Simulation summary

Compound; Space group; System; Functional; Remark; Result
ScInB₂O₆; R3̄; B-site vacancy; r2SCAN with HSE06 band edges; -; "unpaired electrons (charge +2) 1; unpaired electrons (charge +1) 0.00; unpaired electrons (charge -2) 1; unpaired electrons (charge -3) 0.00"
C₁₂H₁₂CdCl₂N₂O₂; P1̄; N-site vacancy; r2SCAN+rVV10 with HSE06 band edges; -; "unpaired electrons (charge +1) 0.00; unpaired electrons (charge 0) 1"
InBiBa₂S₅; Cmc2₁; substitutional Eu on the Bi site; r2SCAN+rVV10 with HSE06 band edges; -; "unpaired electrons (charge 0) 6; unpaired electrons (charge -1) 7"
Lu₂CaO₄; Pnma; O-site vacancy, multiplicity 4, Wyckoff letter c, fractional position 0.49, 0.25, 0.29; r2SCAN with HSE06 band edges; further charges may be stable; "unpaired electrons (charge +2) 0.00; unpaired electrons (charge +1) 1; unpaired electrons (charge 0) 0.00"
Sc(TeO3)F; Pnna; F on O's site, site 8e at 0.06 0.55 0.59; r2SCAN with HSE06 band edges; -; "unpaired electrons (charge +1) 0.00; unpaired electrons (charge 0) 1; unpaired electrons (charge -1) 0.00"
wolframite-type zinc tungsten oxide; -; W antisite on the Zn site; r2SCAN with HSE06 band edges; further charges may be stable; "unpaired electrons (charge +4) 0.00; unpaired electrons (charge +3) 1; unpaired electrons (charge +2) 2; unpaired electrons (charge +1) 3; unpaired electrons (charge 0) 2"
aragonite-type praseodymium orthoborate; -; substitutional Si on the B site; r2SCAN with HSE06 band edges; -; "unpaired electrons (charge +1) 0.00; unpaired electrons (charge 0) 1; unpaired electrons (charge -1) 0.00"
BaPdS₂O₈; C2/m; O-site vacancy, 8j site at (0.0, 0.26, 0.31); r2SCAN with HSE06 band edges; further charges may be stable; "unpaired electrons (charge 0) 0.00; unpaired electrons (charge -1) 1"
PtAgO₂; P2/m; O-site vacancy, Wyck. pos. 2m, x/a = 0.27, y/b = 0, z/c = 0.37; r2SCAN with HSE06 band edges; -; "unpaired electrons (charge 0) 0.00; unpaired electrons (charge -1) 1; unpaired electrons (charge -2) 0.00"
inverse spinel dizinc stannate; Imma; O-site vacancy, 8h position, fractional coordinates 0, 0.02, 0.23; r2SCAN with HSE06 band edges; further charges may be stable; "unpaired electrons (charge +2) 0.00; unpaired electrons (charge +1) 1; unpaired electrons (charge 0) 0.00"
TiZr₃O₈; I4̄2m; substitutional Nb on the Zr site, 4d site at (0, 0.5, 0.25); r2SCAN with HSE06 band edges; further charges may be stable; "unpaired electrons (charge +1) 0.00; unpaired electrons (charge 0) 1"
monoclinic arsenic(III) selenide; -; substitutional F on the Se site, on the 4e position, fractional coordinates 0.13, 0.62, 0.6; r2SCAN+rVV10 with HSE06 band edges; -; "unpaired electrons (charge +1) 0.00; unpaired electrons (charge 0) 1; unpaired electrons (charge -1) 0.00"
parawollastonite (CaSiO3); P21/c; interstitial O; r2SCAN with HSE06 band edges; -; "unpaired electrons (charge +2) 0.00; unpaired electrons (charge +1) 1; unpaired electrons (charge 0) 0.00; unpaired electrons (charge -1) 1; unpaired electrons (charge -2) 0.00"
SrCrO4; I41/a; As on Cr's site; r2SCAN with HSE06 band edges; -; "unpaired electrons (charge +2) 1; unpaired electrons (charge +1) 0.00; unpaired electrons (charge 0) 1; unpaired electrons (charge -1) 0.00"
post-titanite CaGe₂O₅; -; Ca interstitial; r2SCAN with HSE06 band edges; further charges may be stable; "unpaired electrons (charge +2) 0.00; unpaired electrons (charge +1) 1"
SnCdSbP; Cc; substitutional Nb on the Sn site; r2SCAN+rVV10 with HSE06 band edges; -; "unpaired electrons (charge +1) 0.00; unpaired electrons (charge 0) 1"